Calculated properties

| crystal | system | functional | remark | intensity-weighted mean harmonic frequency [cm⁻¹] |
|---|---|---|---|---|
| alpha-cristobalite SiO₂ (101) surface carrying 4.9 × 10¹⁴ single silanols/cm² | band of the antisymmetric C-H stretch of CH3 bonded to Si (6 modes per cell) at the reacting site before the step O-SiMe3* + ZrCp(NMe2)3 → O-Zr(C5H5)(NMe2)2* + SiMe3(NMe2) (earlier: SiMe3(NMe2) binds at O-H and loses NMe2 as HNMe2), 1.6 nm² per periodic cell | rev-vdW-DF2 | such values missed their lab check in r2SCAN+rVV10 | 3010 |